DFT results

CCSD(T)//ωB97X-D3(BJ) predicts that the gas-phase dissociative ionization e⁻ + SbCl2(NCO) → SbCl(NCO) + Cl⁺ + 2 e⁻ (remark: not checked against measurements) has a thermochemical threshold energy at 0 K of 16.29 eV.
rev-vdW-DF2 predicts that the reaction CCHC(O)CCHC* → CCHC(C)O* + CHC* on Mo(110) (remark: this method missed its lab check) has an activation barrier from the adsorbed reactant of 0.64 eV.
HSE06 on r²SCAN+rVV10 geometries gives ZrO2 (polar orthorhombic Pca2₁) doped with Dy on 6.25% of the cation sublattice and charge-balanced by vacancies on 1.56% of O sites (zero stress, one Zr30Dy2O63 SQS supercell, coherent switching, oxygen moving across the cation planes, Pbcm pathway) (remark: not checked against measurements) a switching barrier of 162.8 meV per formula unit.
r²SCAN+rVV10 gives wurtzite GaN with Zn on 8.33% of the cation sites and Sn on 8.33% of the cation sites (stress-free, one quasi-random Ga40Zn4Sn4N48 cell, single domain) (remark: this method missed its lab check) a piezoelectric constant d33 of 3.5 pm/V, a piezoelectric constant d31 of -1.7 pm/V, a piezoelectric constant d15 of -3.8 pm/V and a piezoelectric constant d33,f of a clamped film (along c) of 2.53 pm/V.
r²SCAN+rVV10 gives a Si atom (bonded to 4 Br, and to O of the surface) of intact adsorbed SiBr4 on Al2O3 (amorphous, 7.2 surface OH per nm²) (surface concentration Γ = 0.90 nm⁻²) (remark: one small patch, and a learned potential made the glass; the surface is metastable, as it has a lower form; at best metastable, as a reacted form is lower) a shortest bond length Si-Br of 2.21 Å, a longest bond length Si-Br of 2.47 Å, a bond length Si-O (to the surface) of 1.71 Å and a height above the adsorbate-free surface's top heavy atom of 0.9 Å.
r²SCAN + a Boltzmann size-effect model gives YMgCu4 (space group F-43m) ((111) top surface, current in that plane and perpendicular to [10-1], single crystal with fully diffuse surfaces) (remark: not checked against measurements; its bulk resistivity comes from a calculation that missed its lab check) a thin-film resistivity at 295 K (5 nm thick) of 27.1 μΩ cm, a thin-film resistivity at 295 K (10 nm thick) of 20.0 μΩ cm and a thin-film resistivity at 295 K (20 nm thick) of 16.5 μΩ cm.
DFT-r2SCAN gives an In atom (bonded to 5 O; 3.78 Å from the defect) at an O vacancy holding one H (charge +1; as H on metal; the missing O was bonded to 1 In and 2 Ga; nearest metals Ga at 1.8 Å, In at 1.9 Å, Ga at 2.2 Å, Ga at 3.6 Å and Ga at 3.7 Å) in amorphous In-Ga-Zn oxide (In:Ga:Zn = 1:2:1) (remark: such values missed their lab check, which had only other elements; a learned potential made the glass; includes a lasting rearrangement of the glass) a quadrupole coupling C_Q of ¹¹⁵In of 203 MHz and a field-gradient asymmetry η of 0.39.
r²SCAN + a Boltzmann size-effect model predicts that tetragonal Ca1 Ni2 P2 (space group I4/mmm) (monocrystalline with (111) top facet, current flow along [1-10], zero surface specularity) (remark: not checked against measurements; its bulk resistivity comes from a calculation that missed its lab check) has a thin-film resistivity at 295 K (5 nm thick) of 31.2 μΩ cm, a thin-film resistivity at 295 K (10 nm thick) of 24.7 μΩ cm and a thin-film resistivity at 295 K (20 nm thick) of 21.2 μΩ cm.
RPBE on rescaled rev-vdW-DF2 geometries gives substitutional Sb at the Ni site 0.2 Å below the Al/Ni-terminated NiAl(110) surface (optimized geometry has Sb off its nominal site) (remark: the same calculation in rev-vdW-DF2 missed its lab check on pure metals) a substitution energy (Sb taken from gaseous SbH3 minus 3/2 H2, Ni returned to ferromagnetic solid Ni) of -0.92 eV and a segregation energy (from the like site 4.2 Å deep, negative if this site is favored) of -3.86 eV.
LAK on r²SCAN geometries predicts that a Zn atom (neighbours O at 1.92, 1.94, 1.95 and 2.08 Å; nearest metal Zn at 2.80 Å; 2.45 Å from the defect) at interstitial H (charge 0; as H on metal; nearest metals Zn at 1.9 Å, Zn at 2.5 Å, Ga at 2.5 Å, Zn at 2.7 Å and Ga at 3.0 Å) in a-InGaZnO (In:Ga:Zn = 1:3:2) (remark: a learned potential made the glass; the structure isn't a minimum in HSE06; the isotropic part lacks core polarization; this form is never the stable one in HSE06) has an isotropic ⁶⁷Zn hyperfine coupling of -10.0 MHz, a principal ⁶⁷Zn hyperfine value (smallest in size) of -9.1 MHz, a principal ⁶⁷Zn hyperfine value (middle in size) of -10.3 MHz and a principal ⁶⁷Zn hyperfine value (largest in size) of -10.5 MHz.
HISS predicts that a substitutional nitrogen impurity (N_O) in low-density (5.53 g cm⁻³) amorphous InGaZnO4 (O site, d(O–In) = 2.13, 2.16, 2.22, 2.34 Å in the pristine structure) (remark: a learned potential made the glass; not checked against measurements, and a related check on crystals missed; one site in one model) has a transition level below conduction band (+1/-1) of 1.37 eV and a transition level above valence band (+1/-1) of 1.92 eV.
DFT-r2SCAN gives interstitial O at the asymmetric 53° grain boundary (12 -10 -2 3)/(-4 -6 10 13) in hcp Ru (site ranked 83 of 161 from the most stable by a learned potential, 0.77 solute atoms per nm²) a shortest O-Ru distance of 1.96 Å, a Bader charge of the O solute of -0.97 e and a Voronoi volume of the O solute of 10.5 Å³.
rev-vdW-DF2 predicts that the Langmuir–Hinshelwood step cyclo[C(CHCH3)CHCHCHCH](a) + O(a) → cyclo[C(CHCH2)CHCHCHCH](a) + OH(a) over Ir(211) has a C-H distance in the transition state (breaking bond) of 1.37 Å, a H-O distance in the transition state (forming bond) of 1.23 Å, a magnitude of the transition state's imaginary frequency (rigid slab) of 1406 cm-1, a net Bader charge on the adsorbate in the transition state of -0.66 e and a zero-point correction to the forward barrier of -0.14 eV.
G₀W₀@r²SCAN predicts that free-standing monolayer 1T-PtS2 has a computed band gap of 3.03 eV.
transition-state theory on ωB97M-V//r²SCAN+rVV10 predicts that the reaction Hf(NEtMe)4 → HfC12H32N4(H)* (in which the surface's O-H bond parts, with what it took from the surface in brackets; Hf(NEtMe)4 = tetrakis(ethylmethylamido)hafnium) at a full inhibitor layer of bis(dimethylamino)dimethylsilane (bound by SiMe2(NMe2)2 + H* → SiC4H12N* + C2H7N; 1.7 per nm²) on a-HfO2 with an OH site density of 6.7 sites/nm² (supercell area 1.19 nm², p_gas = 10 Pa) (remark: not checked against measurements; a product has no bond to the surface, and might desorb; one patch of a glass that a learned potential made; with estimated vibrations) has a log10 of the reverse rate constant in s⁻¹ (250 °C) of 11.7.
optB88-vdW//PBE0-D3(BJ) predicts that the gas-phase reaction CH3C(CH3)NC(CH3)O → CH3C(CH3)NH + CH2CO (remark: not checked against measurements) has a reaction enthalpy at 298 K of 117.7 kJ/mol.